Calculated properties

formula, symmetry, method, result
RbAgTe, P6₃/mmc, PET-OMat-S+D3(BJ) (machine-learned potential), G_H 16.01 GPa; E_Hill 39.74 GPa; second-order elastic constant C11 70.00 GPa; second-order elastic constant C12 29.34 GPa; second-order elastic constant C13 10.13 GPa; second-order elastic constant C33 26.43 GPa
TiV₂TaSi₄, Pmm2, PET-OMat-S (machine-learned potential), "G_H 43.86 GPa; E_Hill 120.5 GPa; polycrystalline Poisson's ratio ν (Hill average) 0.374; speed of sound (longitudinal, polycrystalline) 5.837 km/s; transverse wave speed c_T in a polycrystalline solid 2.622 km/s; elastic-constant Debye temperature T_D 361.8 K"
Sr₂CN₂F₂, P-3m1, DFT (PBEsol), G_H 17.11 GPa; E_Hill 47.31 GPa; second-order elastic constant C11 98.57 GPa; second-order elastic constant C12 43.13 GPa; second-order elastic constant C13 50.69 GPa
HfNb2Mo3N6, P312, MACE-MPA-0 (machine-learned potential), G_H 130.9 GPa; E_Hill 348.4 GPa; second-order elastic constant C11 465.7 GPa; second-order elastic constant C12 260.6 GPa; second-order elastic constant C13 253.1 GPa; second-order elastic constant C33 668.0 GPa